Simulation summary

AuSc$_2$Si$_3$ (No. 69)
functional: DFT (r2SCAN)
interband ε$_2$ at 0.5 eV: 47
interband ε$_2$ at 0.75 eV: 30
interband ε$_2$ at 1 eV: 26
interband ε$_2$ at 1.25 eV: 20
interband ε$_2$ at 1.5 eV: 22
interband ε$_2$ at 2 eV: 23

OSbSe (No. 5)
functional: r2SCAN + SOC
spin splitting of the valence band: 18 meV
α (VB spin splitting): 0.37 eV Å
spin-orbit-induced spin splitting in the conduction band: 75 meV

Ir$_3$PtSc$_4$ (No. 123), Mössbauer hyperfine parameters of 193Ir
functional: DFT (r2SCAN)
average isomer shift relative to Ir metal: 1.22 mm/s

BrSiY (No. 164)
functional: r2SCAN+rVV10
smallest silicon–silicon separation d$_{min}$: 2.33 angstrom
shortest Y–Si bond length: 2.93 angstrom
shortest Y–Br bond length: 2.94 angstrom

KCaF3 (Pm-3m)
functional: r2SCAN shifted to the HSE06 gap
zero-frequency electronic refractive index: 1.40
high-frequency dielectric constant ε$_∞$: 1.96
n at 589 nm: 1.41
V$_d$: 98
E$_{onset}$ (direct absorption, α = 1/μm): 8.55 eV
calculated onset energy in excess of the band gap E$_g$: 0.18 eV
experiment: KCaF3 (Pnma): refractive index 1.388 (at 589 nm)

C$_{12}$H$_{28}$N$_{12}$O$_2$ (No. 2)
functional: r2SCAN+rVV10
conduction-band effective mass: 21.00 m₀

C$_{18}$H$_{28}$Cl$_4$N$_4$O$_{10}$S$_2$Zn (No. 2)
functional: r2SCAN+rVV10
average Bader volume of N: 11.4 Å³
average Bader volume of H: 6.3 Å³
average Bader volume of Zn: 8.7 Å³
average Bader volume of C: 8.6 Å³
average Bader volume of O: 16.0 Å³
average Bader volume of S: 4.9 Å³

CeNa$_2$Pb$_3$Se$_6$ (No. 12)
functional: hybrid DFT (HSE06)
calculated direct gap E$_g$^dir: 1.48 eV
calculated band gap including spin-orbit coupling: 1.19 eV
calculated minimum direct band gap with spin-orbit coupling: 1.31 eV